Formula & Space group & Case & Functional & Remark & Result \\
\hline
1T-ZrTe2 & P-3m1 & +3% uniaxial strain along [11-20] & BEEF-vdW & without LO-TO splitting & highest-frequency Γ mode without LO–TO splitting 199 1/cm \\
SrCaY4Ag4Au2 & Imm2 & - & DFT (LDA) & doubtful: it includes the strain energy of another functional's geometry & ΔH_f -0.50 eV/atom \\
NbTa4 & I4/mmm & - & SevenNet-0 (machine-learned potential) & - & bulk modulus 194 GPa \\
cadmium cyanamide (CdCN2) & I-4m2 & - & r²SCAN-L & - & m_e* 0.71 m₀ \\
CdHg3O4 & Pm & -2% biaxial strain in the (010) plane & HSE06+D3(BJ) & - & calculated lowest direct bandgap 2.260 eV; strain-induced change in total energy 7.119 meV per atom; average of the two in-plane principal stresses (tension taken as positive) -3.995 GPa \\
Mg2CdZnTeSe3 & Pmm2 & - & DFT-r2SCAN & doubtful & hole eff. mass (directional harmonic avg.) 0.399 m₀ \\
NbWTe4 & P2/m & - & rVV10 & without LO-TO splitting & highest-frequency Γ mode without LO–TO splitting 247 1/cm \\
Y3LuB4 & Cm & +0.8% biaxial strain in the (001) plane & DFT-r2SCAN & - & lowest q = 0 optical phonon frequency ν_opt (minus sign if imaginary) 111.8 1/cm \\
Y4GeO8 & C2/m & - & DFT-PBEsol & - & Θ_D (elastic) 451.7 K \\
MgY2Sc & P4/mmm & - & DFT-r2SCAN & - & resistivity–mean free path product in the basal plane 13.55 10⁻¹⁶ Ω m²; (ρλ)_c 22.59 10⁻¹⁶ Ω m² \\
Rb2CuAgZn2Se4 & C2/m & - & DFT (LDA) & - & highest phonon frequency at q = 0 for the cell used in the calculation 322.5 1/cm \\
H4SnP2F2 & C2/m & -3% biaxial strain in the (001) plane, other dimensions held & r²SCAN+D3(BJ) & - & lowest q = 0 optical phonon frequency ν_opt (minus sign if imaginary) 55.91 1/cm \\
Cu2TlAlS3Se & P1 & - & PET-MAD-S 1.6 (machine-learned potential) & - & volume 21.0 Å³/atom \\
YGaTe3 & Cmc21 & - & HSE06+D3(BJ) & - & volume 32.0 Å³/atom \\
Ag2TlGaSSe3 & P1 & - & r²SCAN-L & - & calculated lowest direct bandgap 0.153 eV \\
V3GaO8 & Cm & -2.4% uniaxial strain along [010] & SevenNet-l3i5 (machine-learned potential) & - & lowest q = 0 optical phonon frequency ν_opt (minus sign if imaginary) 67.59 1/cm \\